Computed values

clean W(110), reaction PC8H19O3* → C8H18 + PHO3* at a full inhibitor layer of octylphosphonic acid (bound by OctPO3H2 → PC8H18O3* + ½ H2; 5.4 per nm²), in-plane cell area 1.48 nm² / r²SCAN+rVV10 / Bader charge on the reacting W atom in the transition state 0.38 e / Bader charge on the reacting C atom in the transition state -0.37 e / Bader charge on the reacting P atom in the transition state 2.85 e
a-WO₃ with 4.1 OH/nm² (W native oxide model), reaction C2H5O* + H2 → EtOH + H* at a full inhibitor layer of ethanol (bound by EtOH + OH* → C2H5O* + H2O; 3.4 per nm²), in-plane cell area 1.46 nm² / r²SCAN+rVV10 (remark: one patch of a glass that a learned potential made) / Bader charge on the reacting W atom in the transition state 3.00 e / Bader charge on the reacting O atom in the transition state -1.09 e